{"compound": "amorphous Sn72In28 oxide", "method": "r²SCAN+rVV10", "remark": "a learned potential made the glass", "density [g/cm³]": 6.695, "E [GPa]": 121, "average number of nearest neighbors per cation": 5.90, "average bond length d_avg [Å]": 2.098, "energy of formation ΔE_f [eV atom⁻¹]": -1.75}
{"compound": "Ni56Mo21Si23 metallic glass (at.%)", "method": "DFT (r2SCAN)", "remark": "a learned potential made the glass", "density [g/cm³]": 8.272, "average coordination number": 12.2, "average bond length d_avg [Å]": 2.561, "energy of formation ΔE_f [eV atom⁻¹]": -0.224}
{"compound": "amorphous Fe75Co13B7Hf5", "method": "DFT (r2SCAN)", "remark": "a learned potential made the glass", "density [g/cm³]": 8.279, "average coordination number": 12.4, "average bond length d_avg [Å]": 2.565, "energy of formation ΔE_f [eV atom⁻¹]": 0.0604}
{"compound": "a-(SiO2)0.667(Al2O3)0.121(B2O3)0.091(CaO)0.121", "method": "r²SCAN with HSE06's shift", "remark": "a learned potential made the glass", "theoretical optical gap E_opt from Tauc extrapolation [eV]": 7.10, "n at 633 nm": 1.541}